First-principles data

With r2SCAN+rVV10 with HSE06 band edges, we obtain for S at the N position in C9H7AgN2 (P21, #4) (position 2a, x/a = 0.02, y/b = 0.51, z/c = 0.29) a number of unpaired electrons (q = +1) of 0.00, a number of unpaired electrons (q = 0) of 1 and a number of unpaired electrons (q = -1) of 0.00.

With r2SCAN+rVV10, we obtain for rhombohedral Ni$_{3}$PtSe$_{8}$ (R$\bar{3}$m, rhombohedral) a density of states at the Fermi energy including spin-orbit interaction of 0.30 per eV per atom.

With r²SCAN, we obtain for a (10$\bar{1}$2)-oriented surface of hexagonal TiPtAl (P6$_{3}$/mmc, hexagonal) (outermost layer PtAl, subsurface 2 Ti) a Δz of surface Al (positive away from the slab center) of -0.10 Å and a Δz of surface Pt (positive away from the slab center) of -0.33 Å.

With HSE06, we obtain for the beryllium vacancy (VBe) in monoclinic Be$_{2}$Si$_{2}$As$_{3}$P (C2, monoclinic) (remark: further charges may be stable) a transition level ε(0/-1) measured from the VBM of 0.52 eV, a transition level ε(0/-1) measured down from the CBM of 1.08 eV, a transition level ε(-1/-2) measured from the VBM of 0.92 eV and a transition level ε(-1/-2) measured down from the CBM of 0.69 eV.